* C14H18O12S2Zn in P-1, #2, (010)-oriented surface, terminated by H (out of H3O) over O, H, H2O (out of H3O) and H: r²SCAN+rVV10 mean in-plane tensile surface stress 0.0 N/m
* YNi2B2 in C2/c, #15, (101)-oriented surface, terminated by NiB over Y: DFT (r2SCAN) mean in-plane tensile surface stress 1.7 N/m